Simulation summary

## SrHf3O7 in Cm
r2SCAN meta-GGA results
total magnetic moment per atom: 0.0 Bohr magnetons per atom

## VRuP2 in P-3m1
r2SCAN meta-GGA results
total magnetic moment per atom: 0.0 Bohr magnetons per atom

## BaGe3P2S4 in P1
r2SCAN+rVV10 results
total magnetic moment per atom: 0.0 Bohr magnetons per atom

## Mn3Pd3Ge2 in P-62m
r2SCAN meta-GGA results
total magnetic moment per atom: 1.5 Bohr magnetons per atom

## Na2S3O10 in C2
r2SCAN meta-GGA results
total magnetic moment per atom: 0.0 Bohr magnetons per atom

## hausmannite (manganomanganic oxide)
r2SCAN meta-GGA results
total magnetic moment per atom: 0.0 Bohr magnetons per atom
measured: saturation moment per atom = 0.264 μB (body-centred tetragonal, 0 K)

## SrFe2O6 in P-31m
r2SCAN+U results
total magnetic moment per atom: 0.0 Bohr magnetons per atom

## CeIrGe in Pnma
r2SCAN meta-GGA results
remark: the magnetic order is undecided
total magnetic moment per atom: 0.0 Bohr magnetons per atom

## Na5Mn6Sb4As2 in Cmm2
r2SCAN meta-GGA results
total magnetic moment per atom: 0.0 Bohr magnetons per atom

## LuAlCl6 in R3
r2SCAN+rVV10 results
total magnetic moment per atom: 0.0 Bohr magnetons per atom

## BiAsPoS2 in P21/c
r2SCAN+rVV10 results
total magnetic moment per atom: 0.0 Bohr magnetons per atom

## Mn3Cr2O6 in C2/m
r2SCAN+U results
remark: the magnetic order is undecided
total magnetic moment per atom: 1.0 Bohr magnetons per atom